Calculated properties

- CsYS2 (R-3m): r2SCAN theoretical density 4.071 g cm⁻³, ⟨dNN⟩ 2.955 angstrom, unit-cell edge length a 4.088 angstrom, lattice constant c 24.18 angstrom, average distance from the Y site to its 6 nearest neighbors 2.778 angstrom
- Na2CdZrO4 (I-4): r2SCAN theoretical density 4.039 g cm⁻³, ⟨dNN⟩ 2.086 angstrom, unit-cell edge length a 5.163 angstrom, lattice constant c 9.673 angstrom, average distance from the Na site to its 4 nearest neighbors 2.313 angstrom
- Rh2B (Pnnm): r2SCAN theoretical density 10.05 g cm⁻³, ⟨dNN⟩ 2.099 angstrom, lattice constant c 3.173 angstrom, average distance from the Rh site to its 3 nearest neighbors 2.108 angstrom
- Sr4Mg2BiAsSb2 (Pm): PBEsol theoretical density 4.819 g cm⁻³, ⟨dNN⟩ 2.964 angstrom, unit-cell edge length a 8.405 angstrom, length of lattice vector b 4.684 angstrom, lattice constant c 8.461 angstrom, cell angle beta (conventional cell) 106.6 °
- Cs3TlIn2O6 (C2/m): r2SCAN theoretical density 7.378 g cm⁻³, ⟨dNN⟩ 2.440 angstrom, unit-cell edge length a 5.998 angstrom, length of lattice vector b 10.39 angstrom, lattice constant c 6.997 angstrom, cell angle beta (conventional cell) 106.6 °
- Cu3PSe4 (P-43m), +0.5% biaxial strain in the (001) plane: r2SCAN theoretical density 5.423 g cm⁻³, ⟨dNN⟩ 2.350 angstrom, shortest Cu–neighbor distance in the first coordination shell 2.388 angstrom, longest Cu bond length in the first coordination shell 2.391 angstrom, ε⊥ (normal to the (001) plane) -0.664 %
- ZnIn3PTe4 (P1): HSE06 theoretical density 5.446 g cm⁻³, ⟨dNN⟩ 2.594 angstrom, unit-cell edge length a 6.161 angstrom, length of lattice vector b 7.509 angstrom, lattice constant c 7.532 angstrom, average distance from the P site to its 4 nearest neighbors 2.512 angstrom
- CdGeN2 (I-42d): r2SCAN theoretical density 6.778 g cm⁻³, ⟨dNN⟩ 1.964 angstrom, unit-cell edge length a 4.920 angstrom, lattice constant c 8.624 angstrom, average distance from the N site to its 4 nearest neighbors 2.064 angstrom
- CeFe2Si2 (I4/mmm): PBEsol theoretical density 6.919 g cm⁻³, ⟨dNN⟩ 2.419 angstrom, unit-cell edge length a 3.965 angstrom, lattice constant c 9.404 angstrom, average distance from the Ce site to its 18 nearest neighbors 3.117 angstrom [experimental value: a = 3.991, c = 9.881 Å (CeAl2Ga2 type, X-ray diffraction)]
- K4SeTe (R-3m): r2SCAN theoretical density 2.410 g cm⁻³, ⟨dNN⟩ 3.370 angstrom, unit-cell edge length a 5.615 angstrom, lattice constant c 27.48 angstrom, average distance from the K site to its first coordination shell 3.637 angstrom
- Sc2ZrZn3 (P4/mmm): r2SCAN theoretical density 5.671 g cm⁻³, ⟨dNN⟩ 2.874 angstrom, unit-cell edge length a 3.319 angstrom, lattice constant c 10.03 angstrom, average distance from the Zn site to its first coordination shell 3.031 angstrom
- Hf5TiS6 (P-62m): r2SCAN theoretical density 9.332 g cm⁻³, ⟨dNN⟩ 2.571 angstrom, unit-cell edge length a 5.853 angstrom, lattice constant c 6.794 angstrom, average distance from Ti to its 6 nearest neighbors 2.555 angstrom, average distance from Hf to its 6 nearest neighbors 2.593 angstrom
- MgCu2SnSSe3 (Cm): r2SCAN theoretical density 4.842 g cm⁻³, ⟨dNN⟩ 2.383 angstrom, unit-cell edge length a 8.094 angstrom, length of lattice vector b 8.106 angstrom, lattice constant c 6.928 angstrom, cell angle beta (conventional cell) 125.6 °
- Co2AlSi3 (Pn-3m): r2SCAN theoretical density 4.882 g cm⁻³, ⟨dNN⟩ 2.330 angstrom, unit-cell edge length a 5.382 angstrom, average distance from Si to its 4 nearest neighbors 2.330 angstrom, average distance from Al to its 4 nearest neighbors 2.330 angstrom
- Ga4Al2NSb5 (P3m1): r2SCAN theoretical density 5.039 g cm⁻³, ⟨dNN⟩ 2.487 angstrom, unit-cell edge length a 4.207 angstrom, lattice constant c 20.54 angstrom, average distance from the N site to its 4 nearest neighbors 2.330 angstrom
- Cd2HfO4 (C2/m): HSE06 theoretical density 7.859 g cm⁻³, ⟨dNN⟩ 2.095 angstrom, length of lattice vector b 3.309 angstrom, lattice constant c 5.696 angstrom, cell angle beta (conventional cell) 113.1 °, average distance from the Hf site to its 6 nearest neighbors 2.107 angstrom